Task: estimate the r²SCAN molecular dynamics result for the recoil ejection of HfCl2 from the surface of rearranged form of bare monoclinic HfO2(001), then modified (O replaced by 2 Cl: 2.8 per nm²) (kick along the outward normal to the group HfCl2 as a whole with ligands that it shared with its neighbours, which has 3 Hf-O and 2 Cl-Hf bonds to the surface and whose Hf lies 2.27 Å below the highest atom, 1.06 nm² cell at 0 K, one trajectory after a recoil of 11.56 eV, the departing fragment being the kicked atoms with any ligands that hung on them, less any that have broken away) (remark: may be off, as the trajectory didn't conserve energy well).
Answer: F_restore on the departing fragment, t = 245.04 fs 1.59 eV/Å and F_restore on the departing fragment, t = 317.03 fs 1.65 eV/Å